Calculated properties

crystal	space group	case	functional	remark	CBM depth below vacuum [eV]
orthorhombic PbCl2(110) surface	-	5.4 Å film	HSEsol	-	2.9
GeSe	-	Al substituting for Ge in a sheet, 6.25% Al	r2SCAN+rVV10	doubtful	3.5
CdGe2O5(010) surface	#2	9.9 Å film	HSE06 hybrid DFT	-	4.5
AgCdAlTe3	Cm	(010) surface, 11.1 Å film	r2SCAN meta-GGA	-	3.6
LaGaSe2	Cmcm	(001) surface, 8.4 Å film	TASK	-	3.4
MgBa2As2(100) surface	#36	4.5 Å film	DFT (PBEsol)	-	1.5
VSe2H	R3m	sheet, 5 layers	DFT-LDA	doubtful	4.6
HfS2	-	nanosheet	DFT-LDA	-	5.4
wolframite-type NbGaO4(001) surface	-	12.4 Å film	r2SCAN+D3(BJ)-ATM	-	4.0
NiCuSrF6(100) surface	#5	10.8 Å film	HSE06 hybrid DFT	-	4.1
Bi2Sb4Se3Te6	Cm	sheet, 1 layer	rVV10	doubtful	4.7
PbAt2	#166	nanosheet, 2 layers	DFT (PBEsol)	-	4.0
Na2RbCs3As2(11-20) surface	#156	8.1 Å film	MS-B86bl	-	1.8
MgHN	Ama2	(110) surface, 5.3 Å film	DFT (PBEsol)	-	2.7
RbKCl2	Fm-3m	(110) surface, 10.8 Å film	PBEsol+D3	-	1.3
Al2Ga2P3As(11-20) surface	#156	7.8 Å film	DFT (PBEsol)	-	3.9
MgCd2SSe2	Cmc21	(010) surface, 3.6 Å film	DFT (PBEsol)	-	3.6
Sr3Al2Sn4	C2/m	(010) surface, 4.5 Å film	HSE06 hybrid DFT	doubtful: this k-mesh is coarse for a metal	3.5
PdMnO4	#12	nanosheet, 2 layers	r2SCAN+rVV10	not the ground state	6.6
SrCoO6At	P312	(11-20) surface, 5.2 Å film	HSE06 hybrid DFT	-	4.7
AlGeP(11-20) surface	#156	9.8 Å film	HSE06 hybrid DFT	-	4.5
TaZrN3(100) surface	#62	8.6 Å film	DFT-LDA	-	4.9
Cu2GeS3(010) surface	#36	9.6 Å film	HISS	-	3.9
NbRhO4(010) surface	#13	11.4 Å film	HISS	-	5.3